{"compound": "clean Ge(100)-p(2×2) buckled-dimer surface after addition of 1.6 HF per nm²", "system": "recoil ejection of H from the surface, 3.278 eV primary knock-on atom H, 0.15 Å deeper than the outermost atom, 1 H–Ge bond to the slab, directed along the normal toward vacuum, 1.28 nm² cell, 0 K, one simulation", "method": "r²SCAN molecular dynamics", "attractive force drawing H back to the surface after 2.28 fs [eV/Å]": 2.71, "attractive force drawing H back to the surface after 5.35 fs [eV/Å]": 2.18, "attractive force drawing H back to the surface after 9.99 fs [eV/Å]": 0.66, "attractive force drawing H back to the surface after 16.62 fs [eV/Å]": 0.25}
{"compound": "In-Ga-Zn oxide (amorphous, 3:1:1 metal atomic ratio)", "system": "In atom (bonded to 4 O; 3.70 Å from the defect) at an O vacancy (charge +2; the missing O was bonded to 2 In and 2 Zn; nearest metals Zn at 2.2 Å, In at 2.5 Å, Zn at 2.6 Å, In at 2.7 Å and Zn at 3.6 Å)", "method": "HSE06 on r²SCAN geometries", "remark": "such values missed their lab check, which had only other elements; a learned potential made the glass", "C_Q(¹¹⁵In) [MHz]": -152}
{"compound": "an O vacancy near the interface of amorphous SiO2 on β-Ga2O3(010)", "system": "5.8 Å into the amorphous SiO2 from interface 1, at a site bonded to 2 Si", "method": "HSE06", "remark": "one site in one model", "total spin magnetization in charge state +1 [μB]": 1, "shortest Si–Si internuclear distance across the vacancy with defect charge q = +1 [Å]": 3.70, "maximum on-site spin moment from Hirshfeld partitioning, on Si, charge state +1 [μB]": 0.65}
{"compound": "In-Ga-Zn oxide (amorphous, 3:1:2 metal atomic ratio)", "system": "O atom (bonded to 2 In and 1 Zn; 2.55 Å from the defect) at an O vacancy (charge +2; the missing O was bonded to 2 In and 1 Zn; nearest metals Zn at 2.2 Å, In at 2.3 Å, In at 2.4 Å, Zn at 2.7 Å and In at 3.0 Å)", "method": "HSE06 on r²SCAN geometries", "remark": "such values missed their lab check; a learned potential made the glass; includes a lasting rearrangement of the glass", "¹⁷O quadrupole coupling C_Q (eQV_zz/h) [MHz]": 5.69}
{"compound": "Zr substituting for one Rh atom in the first layer of the Rh(110) surface", "method": "BEEF-vdW on rescaled rev-vdW-DF2 geometries", "remark": "the same calculation in rev-vdW-DF2 missed its lab check on pure metals", "E_sub (Zr replacing Rh, solid Zr and Rh as references) [eV]": -2.57, "energy change on moving the impurity to this site from an equivalent site 5.2 Å below the surface [eV]": -0.28}
{"compound": "HfO2(-111) (monoclinic, fluorinated, 18.3 F/nm²)", "system": "one impact of a neutral 25 eV Ar atom, incident at 30° from the normal, on a line that passes 1.72 Å from F 1.0 Å above the top and 1.09 Å from Hf 0.5 Å below the top, slab at 0 K, depths below the host's highest atom, negative above it", "method": "r²SCAN molecular dynamics", "remark": "one trajectory, not a mean", "projectile nearest-neighbour distance after 34.3 fs [Å]": 1.88, "projectile nearest-neighbour distance after 40.3 fs [Å]": 1.85, "projectile nearest-neighbour distance after 63.5 fs [Å]": 2.14, "projectile nearest-neighbour distance after 95.8 fs [Å]": 2.79, "projectile nearest-neighbour distance after 149.5 fs [Å]": 3.20, "projectile nearest-neighbour distance after 185.5 fs [Å]": 3.54}
{"compound": "reaction Pd(CO)3(g) + e⁻ → Pd(CO)2⁺(g) + CO(g) + 2e⁻", "method": "CCSD(T)//ωB97X-D3(BJ)", "remark": "not checked against measurements; a large triples correction", "thermodynamic energy threshold E_thr at 0 K [eV]": 9.13}
{"compound": "thermal ALD of CuAl2 on Al-terminated θ-CuAl2(001) from [CuI]3, then AlI3, then H2", "system": "doses: 10 Pa for 2 s then 100 Pa for 10 s then 100 Pa for 10 s, with 5 s purges", "method": "a mean-field microkinetic model on RPBE//rev-vdW-DF2 (worse than guessing on published processes)", "remark": "this model missed its lab check; growth may be false or begin too cold, as the functionals may put it too far downhill; growth from the precursor alone may be false; saturation is unsure, as dense layers rebuild the surface; no growth of CuAl2", "net GPC (Al, 200 °C) [atoms/nm²]": 0.00, "net GPC (Cu, 200 °C) [atoms/nm²]": 0.058}
{"compound": "wurtzite GaN", "space_group": "P63mc", "system": "Mn on Ga's site next to O on N's site, in its lowest form at each charge", "method": "HSE06", "remark": "not checked against measurements", "change in defect formation energy at -1.5% volumetric strain under hydrostatic deformation, charge state 0 [meV]": 74, "change in defect formation energy at +1.5% volumetric strain under hydrostatic deformation, charge state 0 [meV]": -74, "change in defect formation energy at -2% biaxial strain in the (001) plane for charge state 0 [meV]": 149, "change in defect formation energy at +2% biaxial strain in the (001) plane for charge state 0 [meV]": -185, "E_form(ε = -1%) − E_form(ε = 0), uniaxial σ ∥ [100], q = 0, lowest-energy orientation [meV]": 22, "E_form(ε = +1%) − E_form(ε = 0), uniaxial σ ∥ [100], q = 0, lowest-energy orientation [meV]": -33}
{"compound": "In-Ga-Zn oxide (amorphous, 2:3:1 metal atomic ratio)", "system": "O atom (bonded to 1 In and 2 Ga; to 2 Ga without the defect; 3.19 Å from the defect) at interstitial H (charge +1; as a hydroxyl; nearest metals Ga at 2.5 Å, In at 2.6 Å, Zn at 2.7 Å, In at 2.8 Å and Ga at 2.8 Å)", "method": "r²SCAN", "remark": "not checked against measurements; a learned potential made the glass; without the cell's charged background, about 0.2 eV higher per unit of positive charge; with the core hole its sign may differ", "initial-state O 1s binding energy relative to the average for oxygen in the defect-free film [eV]": -0.03, "defect-induced initial-state shift in the O 1s binding energy of the same atom [eV]": -0.09}
{"compound": "bare Pt(111)", "system": "ordered monolayer of the sulfonic acid C10H5F17O3S (R-SO3H → RSO3* + ½ H2, R = 1H,1H,2H,2H-perfluorodecyl)", "method": "BEEF-vdW on rev-vdW-DF2 geometries", "remark": "not checked against measurements; a small difference, which magnifies errors", "ΔE_rxn per additional molecule for a coverage change from 2.50 to 3.00 nm⁻² (exothermic if negative) [eV]": -0.6}
{"compound": "hydroxylated α-Al2O3(0001) (15.3 bridging OH/nm²)", "system": "C atom (bonded to O and 2 C; one of 6 alike) of intact adsorbed In(acac)3, adsorbed at a surface density of 0.73 × 10¹⁴ per cm²", "method": "HSE06 ΔSCF on r²SCAN+rVV10 geometries", "remark": "not checked against measurements; less sure, as electrons probably drifted into a level that the hole pulls down", "core-level C 1s binding-energy shift (relative to C bonded to O and 2 C in gaseous In(acac)3) [eV]": -0.84}
{"compound": "the gas-phase protolysis AlCl3 + CH3C(O)OH → Al(CH3C(O)O)Cl2 + HCl", "method": "transition-state theory with Eckart tunneling on PW6B95-D3(BJ)//ωB97X-D3(BJ)", "remark": "the same calculation in ωB97M-V missed its lab check on rates; overstated, as the saddle lies below the reactants", "log10 rate constant (cm3 molecule-1 s-1, 100 °C, high-P limit)": -9.8, "log10 rate constant (cm3 molecule-1 s-1, 200 °C, high-P limit)": -10.6, "log10 rate constant (cm3 molecule-1 s-1, 300 °C, high-P limit)": -11.1, "log10 rate constant (cm3 molecule-1 s-1, 400 °C, high-P limit)": -11.5}
{"compound": "amorphous In-Ga-Zn oxide (In:Ga:Zn = 1:3:6)", "system": "O atom (bonded to 3 Ga and 1 Zn; 2.70 Å from the defect) at interstitial H (charge +1; as a hydroxyl; nearest metals Ga at 2.4 Å, Zn at 2.6 Å, Zn at 2.6 Å, Ga at 2.8 Å and Zn at 3.1 Å)", "method": "LAK on r²SCAN geometries", "remark": "such values missed their lab check; a learned potential made the glass", "¹⁷O quadrupole coupling C_Q (eQV_zz/h) [MHz]": 2.88}
{"compound": "beta-N4Si3", "space_group": "P63/m", "system": "Rh(i) defect, charge -2, spin 1/2, about C3h symmetry, nucleus: Rh with 3 Si at 2.45 to 2.47 Å and 3 N at 2.55 to 2.58 Å, part of the defect and with the most spin", "method": "HSE06", "remark": "this charge is never the stable one", "Voronoi spin population of the atom [electrons]": 0.259, "integrated s spin density inside the atomic PAW sphere [electrons]": 0.118, "PAW-sphere p spin population of the atom [electrons]": 0.007, "Nd↑ − Nd↓ in the atom's PAW sphere [electrons]": -0.104, "atomic f spin population ρf (PAW sphere) [electrons]": 0.002}
{"compound": "breaking of the Si-N bond by OH⁻(aq) in SiN_x modeled as the cluster Si(NH2)3-NH2", "system": "1 further explicit water, etchant at 1 mol/L, associative path", "method": "ωB97M-V/C-PCM//B3LYP-D4", "remark": "this method missed its lab check; a structure keeps a stray imaginary mode; with so few waters the separated reactants lie too high, so the etchant seems too reactive", "complexation free energy at 25 °C (reactant complex minus separated reactants) [kJ mol⁻¹]": 29.7}
{"compound": "HCOOH* on hfac-precovered Ru(0001) (1.3 hfac/nm²)", "system": "1.59 nm² cell, hfac: hexafluoroacetylacetonate", "method": "r²SCAN+rVV10//rev-vdW-DF2", "remark": "the same calculation in rev-vdW-DF2 missed its lab check on clean surfaces; an adsorbed state may be short-lived", "adsorption energy E_ads (negative = bound) [eV]": -1.34}
{"compound": "rhombohedral AlLaO3", "space_group": "R-3c", "system": "nearest-neighbor Sr(La)–H(i) pair, charge 0, C1 symmetry, local vibrational mode: the 3rd highest of 3, a bend or wag of H across its bond to O", "method": "PBEsol at r²SCAN's lattice", "harmonic vibrational frequency [cm⁻¹]": 1056}
{"compound": "amorphous In-Zn oxide (In:Zn = 1:1)", "system": "O atom (bonded to 3 In and 1 Zn; 2.87 Å from the defect) at an O vacancy holding one H (charge -1; as H on metal; the missing O was bonded to 3 In; nearest metals In at 2.1 Å, In at 2.2 Å, In at 2.3 Å, Zn at 3.1 Å and Zn at 3.2 Å)", "method": "r²SCAN", "remark": "such values missed their lab check; a learned potential made the glass; it may ionize in a larger cell; metals trap two of the electrons, and in HSE06 such forms are almost never as stable as charge +1; the sign means little, as η is near 1", "¹⁷O quadrupole coupling C_Q (eQV_zz/h) [MHz]": 2.14, "quadrupolar asymmetry parameter ηQ": 0.90}
{"compound": "amorphous GeSe2", "system": "reaction Se-Se + CH3OH → Se-OCH3 + H-Se of one molecule with one Se-Se bond, at one 2.35 Å bond picked as typical, with the attacked Se bonded to 1 Se and 1 Ge, and the leaving Se to 1 Se and 1 Ge at an angle of 100° to the bond, with the molecule beside it, before it reacts", "method": "r²SCAN+rVV10", "remark": "a learned potential made the glass", "net atomic charge on the attacked Se (Bader) [e]": -0.23, "Bader charge q(Se) of the leaving atom [e]": -0.19, "net Bader charge on the reacting molecule's O [e]": -1.18, "QTAIM charge of the transferred H atom [e]": 0.59}
{"compound": "In-Ga-Zn oxide (amorphous, 1:1:4 metal atomic ratio)", "system": "Zn atom (bonded to 4 O; 3.64 Å from the defect) (the lower in shift of 2 such) at interstitial H (charge -1; as a hydroxyl; nearest metals Ga at 2.4 Å, Ga at 2.6 Å, Ga at 2.6 Å, Zn at 2.7 Å and Zn at 2.8 Å)", "method": "r²SCAN", "remark": "not checked against measurements; a learned potential made the glass; it may ionize in a larger cell; metals trap two of the electrons, and in HSE06 such forms are almost never as stable as charge +1; includes a lasting rearrangement of the glass; without the cell's charged background, about 0.2 eV higher per unit of positive charge; with the core hole its sign may differ", "initial-state Zn 1s binding energy relative to the average for zinc in the defect-free film [eV]": -0.14, "defect-induced initial-state shift in the Zn 1s binding energy of the same atom [eV]": -0.19}
{"compound": "2-atom niobium cluster supported on bare β-Mo2N(001)", "system": "most stable horizontal arrangement", "method": "PBEsol", "d_min(Nb-Nb) in the cluster [Å]": 2.59, "shortest interatomic distance to N in the surface [Å]": 2.00, "Bader net charge on the supported cluster (positive = electron-deficient) [e]": 0.71, "cluster-projected net spin moment, Hirshfeld scheme [μB]": 0.0, "cluster/support interaction energy with the isolated cluster kept at its adsorbed geometry (positive for attraction) [eV]": 9.57}
{"compound": "first intermediate in the aqueous cleavage of the Si-N bond of SiCl(OH)2-NHSiH3 (a cluster model of nitride with leftover Cl) by two HF", "system": "3 further explicit waters, etchant at 1 mol/L, its parts already together, associative path; at this point: adduct", "method": "ωB97M-V/SMD//B3LYP-D4", "Si(central)–N(leaving) Wiberg index": 0.81, "IAO charge on the central Si atom [e]": 1.78, "IAO charge q(N) of the leaving atom [e]": -1.18, "Wiberg bond order of the new Si–F bond": 0.47}
{"compound": "amorphous gallium-zinc oxide (1:5 Ga:Zn)", "system": "O atom (bonded to 1 Ga and 2 Zn; 2.91 Å from the defect) at an O vacancy (charge +2; the missing O was bonded to 1 Ga and 2 Zn; nearest metals Ga at 1.8 Å, Zn at 2.1 Å, Zn at 2.5 Å, Zn at 3.2 Å and Zn at 3.6 Å)", "method": "LAK on r²SCAN geometries", "remark": "such values missed their lab check; a learned potential made the glass", "¹⁷O quadrupole coupling C_Q (eQV_zz/h) [MHz]": 4.14}